Calculations on cubic NbCo3C4 in Pm-3m with GGA-PBEsol (remark: doubtful: the cell and its end members may not have kept one structure) yield a NbC–CoC mixing energy (Fm-3m endmembers as reference) of 135.4 meV/atom.